Calculated properties

crystal  symmetry  case  functional  remark  result
CaTiB<sub>2</sub>O<sub>6</sub>  R-3, rhombohedral  at T = 300 K  DFT-r2SCAN  -  κ<sub>L</sub> along a in a single 100 nm grain 7.7 W m-1 K-1; lattice thermal conductivity along the b axis within a single 100 nm grain 7.7 W m-1 K-1; lattice contribution to the thermal conductivity along c within one grain of size 100 nm 4.2 W m-1 K-1
Al<sub>2</sub>GaP<sub>3</sub>  Cc, monoclinic  -  DFT-r2SCAN  -  second-order elastic constant C<sub>11</sub> 170 GPa; second-order elastic constant C<sub>12</sub> 54.6 GPa; second-order elastic constant C<sub>13</sub> 44.0 GPa; second-order elastic constant C<sub>22</sub> 170 GPa; second-order elastic constant C<sub>23</sub> 44.1 GPa; second-order elastic constant C<sub>33</sub> 181 GPa
cadmium thiogallate (Ga<sub>2</sub>CdS<sub>4</sub>)  -  -  DFT-r2SCAN  -  highest longitudinal piezoelectric constant e 0.26 C/m2; maximum longitudinal piezoelectric strain coefficient 4.2 pC/N; largest shear piezoelectric modulus d 9.3 pC/N; absolute value of the hydrostatic piezoelectric charge coefficient 0.0 pC/N; largest longitudinal piezoelectric voltage constant 53.5 mV m/N; largest squared thickness coupling factor 1.0 %
SnAlAgSe<sub>4</sub>  I-4, tetragonal  -  r2SCAN + SOC  -  intrinsic a-axis thermopower at 900 K -689 uV/K; undoped thermopower at 900 K with ∇T along c -617 uV/K
PKU-5 (Al4B6O15)  -  -  DFT-r2SCAN  -  Froehlich coupling parameter of the electron polaron 1.82; electron polaron stabilization energy 208 meV; electron-polaron mass m<sub>pol</sub> 0.87 m0; hole polaron coupling constant (Froehlich alpha) 5.40; effective LO phonon energy ħω_LO 112 meV
BaCa2Bi2  P-3m1  -  r2SCAN+rVV10  -  vibrational free energy at 50 K 18 meV atom⁻¹; vibrational free energy at 100 K 10 meV atom⁻¹; vibrational free energy at 200 K -21 meV atom⁻¹; vibrational free energy at 298 K -63 meV atom⁻¹; vibrational free energy at 600 K -237 meV atom⁻¹; vibrational free energy at 1000 K -528 meV atom⁻¹
Er2O2(CN2)  P-3m1  at 600 K  DFT-r2SCAN  -  median free path ℓ of the phonons that carry heat 11 nm; median v<sub>g</sub> (heat carriers) 2.6 km/s; median heat-carrier lifetime 4.1 ps
Ga<sub>2</sub>Mg<sub>2</sub>Se<sub>2</sub>S<sub>3</sub>  P-3m1, trigonal  at T = 300 K  r2SCAN+rVV10  -  median group velocity of heat-carrying phonons along the direction of highest thermal conductivity 2.2 km/s; median phonon lifetime (heat-carrying modes, κ<sub>max</sub> direction) 19 ps
Bi<sub>2</sub>ZnCaBa  Cmc2<sub>1</sub>, orthorhombic  -  r2SCAN and r2SCAN+rVV10  -  static dielectric constant κ 21
Bi<sub>2</sub>AlLiRb<sub>2</sub>  Ibam, orthorhombic  hole-type charge carriers  HSE06 + SOC  -  maximum power factor per unit relaxation time (PF/τ) at 300 K 5.7 ×10¹⁰ W/(m K² s); maximum power factor per unit relaxation time (PF/τ) at 600 K 9.6 ×10¹⁰ W/(m K² s); maximum power factor per unit relaxation time (PF/τ) at 900 K 13 ×10¹⁰ W/(m K² s)
PdAgF<sub>6</sub>  P-1, triclinic  -  DFT-r2SCAN  -  linear strain along a (%) per 1% increase in volume 0.41; Δb/b (%) per 1% ΔV/V 0.45; percent change in lattice parameter c per 1% change in volume 0.09
BiO2  C2/c  -  DFT-r2SCAN  -  effective LO phonon energy ħω_LO 50 meV
Zn4Be3Si3O12S  P-43n  -  DFT-r2SCAN  signs depend on the cell's orientation  d<sub>14</sub> (SHG) 0.20 pm/V
F$_{5}$K$_{2}$Ti  Pnma  -  r2SCAN+U and HSE06  -  frequency ω of the strongest infrared-active mode 472 cm⁻¹; IR intensity of the most intense mode 392 km/mol; total infrared intensity 2026 km/mol; highest polar LO phonon frequency 640 cm⁻¹
InCuSiS<sub>4</sub>  I-4, tetragonal  -  DFT-r2SCAN  -  largest thickness-shear coupling k² 2.7 %; largest effective e<sub>31</sub> of a substrate-clamped film 0.35 C/m2; maximum energy harvesting figure of merit 1.4 GPa
monazite-type CaSeO<sub>4</sub>  P2<sub>1</sub>/c, monoclinic  -  DFT-r2SCAN  -  per-axis rms displacement of Ca atoms from equilibrium at 0 K 0.051 Å; per-axis rms displacement of Se atoms from equilibrium at 0 K 0.037 Å; per-axis rms displacement of O atoms from equilibrium at 0 K 0.064 Å